Co20Al3B6 in Fm-3m
functional: r2SCAN
root-mean-square displacement of Co along one axis at 0 K: 0.038 angstrom
root-mean-square displacement of Al along one axis at 0 K: 0.051 angstrom
root-mean-square displacement of B along one axis at 0 K: 0.058 angstrom

Cu2V2O7 in P-1
functional: r2SCAN
root-mean-square displacement of Cu along one axis at 0 K: 0.044 angstrom
root-mean-square displacement of V along one axis at 0 K: 0.039 angstrom
root-mean-square displacement of O along one axis at 0 K: 0.062 angstrom

MgZn2S3 in Imm2
functional: r2SCAN
root-mean-square displacement of Mg along one axis at 0 K: 0.059 angstrom
root-mean-square displacement of Zn along one axis at 0 K: 0.048 angstrom
root-mean-square displacement of S along one axis at 0 K: 0.051 angstrom

TaW7 in P4/mmm
functional: r2SCAN
root-mean-square displacement of Ta along one axis at 0 K: 0.025 angstrom
root-mean-square displacement of W along one axis at 0 K: 0.025 angstrom

Sr3Al2SnO9 in P-3m1
functional: r2SCAN
root-mean-square displacement of Sr along one axis at 0 K: 0.041 angstrom
root-mean-square displacement of Al along one axis at 0 K: 0.044 angstrom
root-mean-square displacement of Sn along one axis at 0 K: 0.028 angstrom
root-mean-square displacement of O along one axis at 0 K: 0.060 angstrom

CsPt2Se3 in R-3m
functional: r2SCAN+rVV10
root-mean-square displacement of Cs along one axis at 0 K: 0.051 angstrom
root-mean-square displacement of Pt along one axis at 0 K: 0.033 angstrom
root-mean-square displacement of Se along one axis at 0 K: 0.041 angstrom

Ag2MnGaSe4 in I-4
functional: r2SCAN+rVV10
root-mean-square displacement of Ag along one axis at 0 K: 0.054 angstrom
root-mean-square displacement of Mn along one axis at 0 K: 0.052 angstrom
root-mean-square displacement of Ga along one axis at 0 K: 0.048 angstrom
root-mean-square displacement of Se along one axis at 0 K: 0.048 angstrom

NaEuAsS4 in Ama2
functional: r2SCAN
root-mean-square displacement of Na along one axis at 0 K: 0.086 angstrom
root-mean-square displacement of Eu along one axis at 0 K: 0.043 angstrom
root-mean-square displacement of As along one axis at 0 K: 0.042 angstrom
root-mean-square displacement of S along one axis at 0 K: 0.059 angstrom

NaCl-type CsH
functional: r2SCAN+rVV10
root-mean-square displacement of Cs along one axis at 0 K: 0.056 angstrom
root-mean-square displacement of H along one axis at 0 K: 0.179 angstrom

BaCu3O4 in Cmmm
functional: r2SCAN
root-mean-square displacement of Ba along one axis at 0 K: 0.038 angstrom
root-mean-square displacement of Cu along one axis at 0 K: 0.042 angstrom
root-mean-square displacement of O along one axis at 0 K: 0.063 angstrom

layered perovskite Rb2MnF4
functional: r2SCAN+U
root-mean-square displacement of Rb along one axis at 0 K: 0.051 angstrom
root-mean-square displacement of Mn along one axis at 0 K: 0.044 angstrom
root-mean-square displacement of F along one axis at 0 K: 0.073 angstrom

Ni3MnS4 in P-43m
functional: r2SCAN
root-mean-square displacement of Ni along one axis at 0 K: 0.047 angstrom
root-mean-square displacement of Mn along one axis at 0 K: 0.038 angstrom
root-mean-square displacement of S along one axis at 0 K: 0.050 angstrom

YIrAl in Pnma
functional: r2SCAN
root-mean-square displacement of Y along one axis at 0 K: 0.039 angstrom
root-mean-square displacement of Ir along one axis at 0 K: 0.032 angstrom
root-mean-square displacement of Al along one axis at 0 K: 0.051 angstrom

Ta3Cr3N in Fd-3m
functional: r2SCAN
root-mean-square displacement of Ta along one axis at 0 K: 0.027 angstrom
root-mean-square displacement of Cr along one axis at 0 K: 0.038 angstrom
root-mean-square displacement of N along one axis at 0 K: 0.048 angstrom

ZnInPS in R3m
functional: r2SCAN
root-mean-square displacement of Zn along one axis at 0 K: 0.050 angstrom
root-mean-square displacement of In along one axis at 0 K: 0.041 angstrom
root-mean-square displacement of P along one axis at 0 K: 0.049 angstrom
root-mean-square displacement of S along one axis at 0 K: 0.051 angstrom

AgBiZrS4 in Imma
functional: r2SCAN
root-mean-square displacement of Ag along one axis at 0 K: 0.050 angstrom
root-mean-square displacement of Bi along one axis at 0 K: 0.037 angstrom
root-mean-square displacement of Zr along one axis at 0 K: 0.042 angstrom
root-mean-square displacement of S along one axis at 0 K: 0.053 angstrom